DFT results

Compound	Symmetry	Case	Theory	Remark	Result
hydroxylated MgO(111), with 13.1 bridging OH per nm²	-	gain peak (mostly the antisymmetric C-H stretch of CH3 bonded to Si) in the infrared difference spectrum (after less before, reacting groups only, field normal to the surface, 20 cm-1 line width) of the step O-H* + SiMe3(NMe2) → O-SiMe3* + HNMe2, computational cell 0.9 nm² in area	r²SCAN+rVV10	not checked against measurements; the product may have lower forms	infrared intensity gained (per cell, as that of one line of the same height) 37 km/mol
amorphous silicon nitride with 20 at.% incorporated H (SiN:H, simulated as Si44N62H26)	-	one CO2 molecule, site of lowest insertion energy in one supercell, nearest atom of the unperturbed glass 2.11 Å from its center, tightest contact O–H 2.07 Å	PBE0-D3(BJ) on r²SCAN+rVV10 geometries	not checked against measurements; the glass is a bond-switching model; for the intact gas, which may also react with the glass	solution energy (from the free gas, negative if bound) -0.18 eV
bare Ru(0001) slab	-	O atom (in C4H10AlO; bonded to C and Al, and to Ru of the surface) of reacted AlMe2(OiPr) (split into C4H10AlO (on Ru) and CH3 (on Ru)), at a coverage of 0.99/nm²	RPBE ΔSCF on r²SCAN+rVV10 geometries	not checked against measurements; other products may be lower	core-level O 1s binding-energy shift (relative to O bonded to C and Al in gaseous AlMe2(OiPr), after adding the adsorbate-free surface's work function) -0.71 eV
Si(100)-(2×1), with one H on each dimer atom	-	N atom (in C10H24MoN3; bonded to 2 C and Mo) of the adsorbed product of the step Si-H* + Mo(NtBu)2(NMe2)2 → Si-Mo(NtBu)2(NMe2)* + HNMe2, coverage 0.85 per nm²	r²SCAN ΔSCF on r²SCAN+rVV10 geometries	its lab check passed, but had no case like this; the product may have lower forms	core-level N 1s binding energy (from the vacuum level of the adsorbate-free surface, calibrated to one measured line) 403.20 eV
TiO2 with a rutile-type crystal structure	-	(111) film at +3% biaxial strain, space group Cc, the ideal rutile cell's axes a ≤ b, single domain at 0 K and fixed strain	DFT (LDA)	the same calculation in r2SCAN+rVV10 missed its lab check; functionals disagree on how polar it is; the cell is polar, so this may be a frozen ferroelectric's response; r2SCAN+rVV10 missed a lab check of how strain shifts anatase's soft mode; undoped rutile TiO2 comes out much too soft	polarization induced by 1 MV/cm (normal to the film, in the softer sense) 20.51 μC/cm²; energy density stored at 1 MV/cm (normal to the film, in the softer sense) 9.00 J/cm³
an adlayer of SiCl on Si-terminated NiSi2(111)	-	1.15 nm² cell	rev-vdW-DF2	not checked against measurements; the surface itself rearranges; at best metastable in rev-vdW-DF2	mean formation energy per adsorbate (11.3 per nm², against SiH4(g), HCl(g) and H2(g)) -0.66 eV
clean (100)-oriented TiN surface	-	reaction [CH3S]* + Ru(EtCp)2 → EtCp* + [CH3S]Ru(EtCp) (Ru(EtCp)2 = bis(ethylcyclopentadienyl)ruthenium) at a full inhibitor layer of methanethiol (bound by MeSH → CH3S* + ½ H2; 6.2 per nm²), 1.78 nm² of surface per supercell	rev-vdW-DF2//r²SCAN+rVV10	not checked against measurements; from a constrained structure, not a true saddle; its electronic state is in doubt	transition-state energy (relative to the separated reactants) 5.55 eV; activation barrier (from the adsorbed state) 6.23 eV
porous carbon-doped oxide (SiCOH) with a methyl-to-silicon ratio of 2:3 (Si27C18O45H54 supercell)	-	reaction Si-CH3 + H2O → Si-OH + CH4 of one molecule with one Si-CH3 bond, single site chosen for a low-energy transition state: bond length 1.83 Å, Si under attack with 3 O and 1 C neighbors, departing C with 3 H and 1 Si neighbors and angles to the bond of 110°, 110° and 112°	PBE0-D3(BJ) on r²SCAN+rVV10 geometries	the same calculation in r2SCAN+rVV10 missed its lab check on reaction energies; the glass is a bond-switching model	reaction energy (from the free gas and the empty glass, with the by-product removed to the gas, negative if favourable) -1.03 eV
V_O + H near the interface of a-Al2O3 on a-InGaZnO4	-	a-Al2O3 side of interface 1, d = 5.1 Å	DFT-r2SCAN	one site in one model; a nearby site is lower; a lower state of another sort isn't counted; a lower structure may be missing; the passivant doesn't stay bonded at the defect; binding against interstitial H probably comes from the glass's unlike sites, not an attraction; not checked against measurements	binding energy (positive if bound) relative to interstitial H 5.2 Å into the amorphous Al2O3 (Fermi level at mid-gap of amorphous InGaZnO4) 0.67 eV
NiAl(110) (clean surface)	-	N atom (bonded to 2 C and Si) of intact adsorbed SiH3(NiPr2), at a coverage of 1.08/nm²	r²SCAN ΔSCF on r²SCAN+rVV10 geometries	its lab check passed, but had no case like this; partly dissociated, with a bond stretched by over 18%	core-level N 1s binding energy (from the Fermi level, calibrated to one measured line) 398.02 eV
added oxygen atom in amorphous WN	-	energetically most favourable site in one cell, with tungsten neighbours 1.98, 2.07 and 2.14 Å away, ZPVE omitted	PBEsol on rescaled r²SCAN geometries	not checked against measurements; the glass itself settled at a site, which makes this unsure; a learned potential made the glass	solution energy at the most stable site (per atom, from triplet O2 gas) -2.63 eV
the first transition state in the aqueous cleavage of the Ge-Ge bond of GeH2(GeH3)-GeH3 (a cluster model of germanium) by water (helped by H3PO4)	-	3 further explicit waters, etchant at 1 mol/L, direct path with no adduct; at this point: Ge-O forms and Ge-Ge breaks	ωB97M-V/SMD//B3LYP-D4	-	Ge-Ge Wiberg bond order (bond to the leaving group) 0.07; intrinsic atomic orbital charge on the central Ge 0.62 e; intrinsic atomic orbital charge on the leaving Ge -0.38 e; Ge-O Wiberg bond order (forming bond) 0.54
(111) generalized stacking fault at the midpoint of the 1/6[11-2] shear in an fcc Al0.917Cu0.083 random solid solution	-	segregation not included	DFT-r2SCAN	not checked against measurements	generalized stacking fault energy 200 mJ/m²
reaction of adsorbed Ta(CH3)Br4 with adsorbed H to form adsorbed TaBr4 and adsorbed CH4 on the Al-terminated (110) facet of Al3Ta	-	-	rev-vdW-DF2	this method puts whole depositions too far uphill	reaction energy (each species adsorbed separately) -1.47 eV
amorphous SiO2 bearing 4.1 OH groups per square nanometer	-	N atom (in C11H24N3Zr; bonded to H, 2 C and Zr; donating an H bond to O) of reacted ZrCp(NMe2)3 (turned into C11H24N3Zr (with H from the slab, on O)), at a coverage of 0.69/nm²	PBEsol ΔSCF on r²SCAN+rVV10 geometries	its lab check passed, but had no case like this; one small patch, and a learned potential made the glass; the surface is metastable, as it has a lower form; other products may be lower	core-level N 1s binding energy (from the vacuum level of the adsorbate-free surface, calibrated to one measured line) 404.82 eV
Nb	Im-3m	free-standing 0.63 nm diameter [110] nanowire, 8 atoms per repeat, 300 K, current along the wire	RPBE on rescaled r²SCAN geometries	not checked against measurements; very sensitive to the Fermi level	ballistic conductance 2.69 G₀; ballistic conductance per cross-sectional area 0.662 ×10¹⁵ S/m²; ratio to the bulk's ballistic conductance per area 0.361; ratio to the bulk's conductivity (at the same constant relaxation time) 0.213
180°-twisted SnS2 bilayer shifted halfway from AbC AcB to AbC BaC stacking	-	under 4 GPa of vertical compressive stress, atomic planes lettered upward, capitals mark anions	rev-vdW-DF2	not checked against measurements; sensitive to the choice of valence shells	energy (enthalpy) relative to AbC AcB stacking 58.20 meV per unit cell; interlayer spacing between the facing atomic planes 2.625 Å
Si32C16O48H32 supercell representing OSG (SiCOH) with one CH2 bridge per three oxygen bridges	-	reaction Si-C + HCl → Si-Cl + H-C of one molecule with one Si-C bond, single site chosen for a low-energy transition state: bond length 1.87 Å, Si under attack with 2 O and 2 C neighbors, departing C with 2 H and 2 Si neighbors and angles to the bond of 109°, 110° and 111°	r²SCAN on r²SCAN+rVV10 geometries	the same calculation in r2SCAN+rVV10 missed its lab check on reaction energies; the glass is a bond-switching model	reaction energy (from the free gas and the empty glass, negative if favourable) 0.13 eV
hexagonal La2O3	P-3m1	vacancy of O next to a vacancy of O, charge +1, spin 1/2, on the O site with 6 La at a mean 2.73 Å and the O site with 4 La at a mean 2.39 Å, about Cs symmetry, nucleus: La with 6 O at 2.32 to 2.76 Å, 6.82 Å from the atom with the most spin, mean of 2 alike	PBEsol on HSE06 geometries	hardly checked against measurements for such a metal; the orbital term is left out, and may be large; the isotropic part lacks core polarization	isotropic ¹³⁹La hyperfine coupling a 79.1 MHz; axial ¹³⁹La hyperfine coupling b (A∥ = a + 2b) 12.7 MHz
α-Al2O3	R-3c, rhombohedral	H–Ge complex (H_i–Ge_Al), charge 0, C3 symmetry, local vibrational mode: the highest of 2, mainly a stretch of Ge-H	DFT-r2SCAN	-	isotope shift of the harmonic wavenumber (D in place of the defect's H) -676.7 cm-1; harmonic H/D wavenumber ratio (D in place of the defect's H) 1.404
Cl_O defect in a-In-Ga-Zn-O with a cation ratio of In:Ga:Zn = 1:3:2	-	at an O site with original bond lengths of 1.84 and 1.85 Å (Ga–O) and 1.99 Å (Zn–O), E_F at the CBM, relative to ½Cl2 and ½O2	DFT-HSE06	a learned potential made the glass; not checked against measurements; one site in one model	formation energy (charge +1) 2.48 eV
wurtzite AlN co-doped with Zn (8.33% of cation sites) and Ge (8.33% of cation sites)	-	cell and ions relaxed to zero stress, single Al40Zn4Ge4N48 SQS cell	DFT-PBEsol	the same calculation in r2SCAN+rVV10 missed its lab check	optical permittivity perpendicular to c 4.81; optical permittivity along c 5.08
monoclinic (P21/c) ZrO2 with Ge on 3.12% of the cation sites and uncompensated vacancies on 3.12% of the O sites	-	stress-free, one quasi-random Zr31GeO62 cell	DFT (LDA)	not checked against measurements	energy relative to the polar Pca21 phase -30.3 meV per formula unit
bare Si(100), with buckled dimers (p(2×2)) versus amorphous Al2O3 with 7.2 OH per nm²	-	initial uptake of BCl3 with no inhibitor, precursor at 10 Pa	transition-state theory on optB88-vdW//r²SCAN+rVV10 (no better than guessing on published processes)	r2SCAN+rVV10 missed its lab check on sticking probabilities; first steps on ideal surfaces, not a film's selectivity; one patch of a glass that a learned potential made; the limits are for a further step that takes 1 s or no time; the slab has a lower form; this approach missed its lab check on selectivity; uptake on bare Si may be too high	lower limit of log10 of the uptake rate on bare Si over that on Al2O3 (500 °C) -1.7; lower limit of log10 of the uptake rate on bare Si over that on Al2O3 (600 °C) -3.3; upper limit of log10 of the uptake rate on bare Si over that on Al2O3 (500 °C) 0.0; upper limit of log10 of the uptake rate on bare Si over that on Al2O3 (600 °C) 0.0